DFT results

Crystal, System, Theory, Remark, Result
N on O's site in amorphous InGaZnO4, "at an O site originally bonded to Ga at 1.93 Å, Zn at 1.95 Å, Ga at 1.97 Å", DFT-HSE06, "a learned potential made the glass; not checked against measurements, and a related check on crystals missed; a single hole may be bound too weakly; one site in one model; includes a lasting rearrangement of the glass", effective correlation energy U_eff 0.64 eV
interstitial C near the interface of SiO2 on 4H-SiC(1-100), "0.9 Å into the 4H-SiC from interface 1, bonded to 3 C at charge +2, bonded to 3 C + 1 Si at charge -4", DFT-HSE06, one site in one model; includes a wider rearrangement of the stack; the defect moves or rebonds away from this site; this method missed its lab check, effective U for charge state +1 1.04 eV; effective U for charge state 0 1.35 eV